## glassy InGaZnO4, reaction In-O + H2O → In-OH + H-O of one molecule with one In-O bond, at one 2.27 Å bond picked as typical, with the attacked In bonded to 6 O, and the leaving O to 2 Ga, 1 Zn and 1 In at angles of 95°, 96° and 96° to the bond, in the product
r2SCAN+rVV10 results
remark: a learned potential made the glass; other bonds change too; the attacked bond doesn't fully break
net atomic charge on the attacked In (Bader): 1.97 e
net Bader charge on the departing O: -1.34 e
partial charge (Bader) on the molecule's O: -1.27 e
Bader charge on the transferred H atom: 0.62 e

## glassy In2O3, reaction In-O + HF → In-F + H-O of one molecule with one In-O bond, for one 2.14 Å In–O linkage taken as typical, its attacked In starting with 6 bonds to O and its outgoing O with 3 to In at 100° and 118° to the linkage, once the molecule has reacted
r2SCAN+rVV10 results
remark: a learned potential made the glass; other bonds change too; the molecule falls apart with no barrier; the attacked bond doesn't fully break
net atomic charge on the attacked In (Bader): 1.98 e
net Bader charge on the departing O: -1.31 e
partial charge (Bader) on the molecule's F: -0.81 e
Bader charge on the transferred H atom: 0.65 e